{"compound": "rock-salt magnesium sulphide", "method": "r2SCAN", "net moment [μB per atom]": 0.0}
{"compound": "AgCuZnAlSe4", "space_group": "I-4", "method": "r²SCAN+rVV10", "energy of formation [eV per atom]": -0.6}
{"compound": "Na7BiMg2HgTeO12", "space_group": "C2", "method": "r2SCAN", "bulk modulus [GPa]": 87}
{"compound": "CaPb4Se5", "space_group": "P4/nmm", "method": "r²SCAN+rVV10", "lattice thermal conductivity in its best direction at 300 K by the Boltzmann equation in r2SCAN [W/(m K)]": 1.71}
{"compound": "Mg2AgIn", "space_group": "P4/mmm", "system": "spin-orbit: if heavy", "method": "r2SCAN", "phonon-limited resistivity at 300 K along the best direction [μΩ cm]": 7.28, "ratio of the highest to the lowest resistivity by direction": 1.54, "phonon-limited resistivity at 77 K by Ziman's formula in r2SCAN, with any correction for spin-orbit coupling [μΩ cm]": 1.66, "rise of the phonon-limited resistivity with temperature at 300 K in r2SCAN, with any correction for spin-orbit coupling [% per K]": 0.348, "Drude lifetime of the electrons at 300 K in r2SCAN, with any correction for spin-orbit coupling [fs]": 10.2, "plasma energy in r2SCAN, with any correction for spin-orbit coupling [eV]": 7.63}
{"compound": "ordered CdTe0.5S0.5", "space_group": "I-42d", "method": "HSE06", "theoretical least direct gap [eV]": 1.59}
{"compound": "Hg6CdAs4Br6", "space_group": "Pa-3", "method": "r²SCAN+rVV10", "net moment [μB per atom]": 0.0}
{"compound": "Ba2ReO5", "space_group": "Pnma", "method": "r2SCAN", "density [g/cm³]": 7.38, "energy above competing phases [meV/atom]": 0, "cohesive energy [eV/atom]": 5.81}
{"compound": "Ta3V5O20", "space_group": "P4", "method": "r²SCAN+U", "energy of formation [eV per atom]": -2.6}
{"compound": "Sc5Ta2B12", "space_group": "Immm", "system": "(116)-oriented surface", "method": "r2SCAN", "work function [eV]": 3.9}
{"compound": "KVO2", "space_group": "C2/m", "method": "r²SCAN+U", "volume [Å³ per atom]": 12}
{"compound": "BiSF", "space_group": "P4/nmm", "method": "PBEsol", "net moment [μB per atom]": 0.0}
{"compound": "TlIn2I3", "space_group": "P-3m1", "method": "HSE06", "theoretical least direct gap [eV]": 1.71}
{"compound": "Fe6Si6H", "space_group": "P21", "system": "double counting: fixed, bands: r2scan, kelvin: 600", "method": "r²SCAN+DMFT at 600 K with a fixed double counting, paramagnetic, with an assumed rate for phonons", "resistivity at 600 K by DMFT [μΩ cm]": 485}
{"compound": "Be19CrO20", "space_group": "P-4m2", "method": "PBEsol+U, on the structure from r²SCAN+U, of the electrons alone, at long wavelengths", "birefringence": 0.064, "refractive index": 1.852}
{"compound": "Zn3CoS4", "space_group": "I-42m", "system": "temperature: 300", "method": "r2SCAN", "remark": "without scattering by spins", "lattice thermal conductivity in its best direction at 300 K by the Boltzmann equation in r2SCAN [W/(m K)]": 36.73, "mean lattice thermal conductivity with one isotope of each element at 300 K by the Boltzmann equation in r2SCAN [W/(m K)]": 39.98, "lattice thermal conductivity along a at 300 K by the Boltzmann equation in r2SCAN [W/(m K)]": 36.73, "lattice thermal conductivity along b at 300 K by the Boltzmann equation in r2SCAN [W/(m K)]": 36.73, "lattice thermal conductivity along c at 300 K by the Boltzmann equation in r2SCAN [W/(m K)]": 36.11}